DFT results

bare W(110), reaction Si(nBu)(OH)3 → C4H11O3Si* + H* (by O-H scission; Si(nBu)(OH)3 = butyltrihydroxysilane), 1.13 nm² cell / RPBE//r2SCAN+rVV10 (remark: r2SCAN+rVV10 missed its lab check on barriers) / saddle-point energy relative to the isolated reactants 0.32 eV
methylated a-SiO<sub>2</sub> slab modeling SiOCH, bearing 2.8 Si-CH<sub>3</sub> groups and 1.4 OH groups per nm², reaction C-H* + RuO4 → C-(RuO4·H)* at a full inhibitor layer of methanesulfonic acid (bound by MeSO3H + OH* → CH3SO3* + H2O; 0.7 per nm²), slab cell with a surface area of 1.45 nm² / rev-vdW-DF2//r2SCAN+rVV10 (remark: not checked against measurements; one patch of a glass that a learned potential made; the slab may have a lower form) / saddle-point energy relative to the isolated reactants 0.90 eV / transition-state energy relative to the adsorbed state 1.31 eV / shift of the transition-state energy by the inhibitor, inhibited less uninhibited surface, each at its best site 0.08 eV / ΔE<sub>rxn</sub> (separated reactants → adsorbed products) -0.41 eV
bare Mo(110) slab, reaction [C4H9S]* + Mo(PhEt)2 → [C4H9S]Mo(PhEt)* + PhEt (Mo(PhEt)2 = bis(ethylbenzene)molybdenum) at a full inhibitor layer of butanethiol (bound by BuSH → C4H9S* + ½ H2; 5.9 per nm²), slab cell with a surface area of 1.54 nm² / optB88-vdW//r2SCAN+rVV10 (remark: not checked against measurements; a structure isn't fully relaxed; from a constrained structure, not a true saddle; its electronic state is in doubt) / saddle-point energy relative to the isolated reactants 7.52 eV
a-Al<sub>2</sub>O<sub>3</sub> with an OH site density of 7.2 sites/nm², reaction O-[C4H12NSi]* + MoOCl4 → O-MoOCl3* + [C4H12NSi]Cl at a full inhibitor layer of bis(dimethylamino)dimethylsilane (bound by SiMe2(NMe2)2 + H* → SiC4H12N* + C2H7N; 1.8 per nm²), less one molecule per cell,, slab cell with a surface area of 1.11 nm² / optB88-vdW//r2SCAN+rVV10 (remark: not checked against measurements; an unconfirmed saddle; one patch of a glass that a learned potential made; other bonds change too; the slab has a lower form) / saddle-point energy relative to the isolated reactants -0.82 eV / transition-state energy relative to the adsorbed state 0.21 eV